DFT results

BiMgBaCl (P4/nmm), at 0.5 GPa by DFT-PBEsol -> dilatation ΔV/V -1.856 %
AlInCdO$_{4}$ (R3m), at 1.5 GPa by DFT-PBE -> dilatation ΔV/V -1.005 %
PbSi4C7 (P-6), at 2 GPa by PBE+D3(BJ) -> dilatation ΔV/V -4.226 %
Zn$_{4}$MgO$_{5}$ (R3m), at 5 GPa by DFT-PBEsol -> dilatation ΔV/V -3.264 %
SnCd$_{2}$GeO$_{6}$ (R3), at 4 GPa by DFT-PBE -> dilatation ΔV/V -2.512 %
AlScMgO$_{4}$ (R3m), at 8 GPa by DFT-PBEsol -> dilatation ΔV/V -4.112 %
Al$_{2}$YLaO$_{6}$ (I$\bar{4}$2m), at 4 GPa by DFT-PBEsol -> dilatation ΔV/V -1.852 %
RuMnAs (P$\bar{6}$2m), at 3 GPa by DFT-PBEsol -> dilatation ΔV/V -1.539 %